## CCHC(CC)CHCHCC adsorbed on Ru(0001) precovered with 9.8 O per nm², 1.02 nm² cell
rev-vdW-DF2 results
remark: the layer rearranges into a higher form than its reference, and a lower one may exist; an adsorbed state may be short-lived
net atoms-in-molecules (AIM) charge of the adsorbate: -1.20 e
work function change upon adsorption, ΔΦ: -1.35 eV
highest harmonic vibrational frequency of the adsorbate: 3086 cm-1